Calculated properties

Crystal & Method & Remark & ΔE‡ for passage through the sheet, relative to the landing site [eV] \\
\hline
single Ta adatom on free-standing monolayer h-BN containing a B monovacancy with its 3 edge atoms substituted by O & rev-vdW-DF2 on r²SCAN+rVV10 geometries & not checked against measurements; a trap on the path costs more to leave; assumes that the spin changes freely & 0.60 \\
one Ag atom on free-standing monolayer 1H-WSe2 with two Se vacancies, one in each face and as close as they can be & rev-vdW-DF2 on r²SCAN+rVV10 geometries & not checked against measurements & 3.21 \\
single Sb atom on free-standing monolayer 1H-TaS$_2$ with a single Ta vacancy & RPBE on rev-vdW-DF2 geometries & not checked against measurements; a trap on the path costs more to leave; leaving the opening costs more & 1.13 \\
single Cu atom on suspended graphene with a hexavacancy (one C6 ring missing) whose 6 rim atoms are each saturated with one F & r²SCAN+rVV10 & not checked against measurements; a trap on the path costs more to leave & 0.92 \\